First-principles data

| Formula | Case | Theory | Remark | Substitution energy relative to bulk Ta and bulk Ni [eV] |
|---|---|---|---|---|
| amorphous Ni55W45 with one Ni atom replaced by Ta | mean of the per-site values | r²SCAN | not checked against measurements; a learned potential made the glass | 0.29 |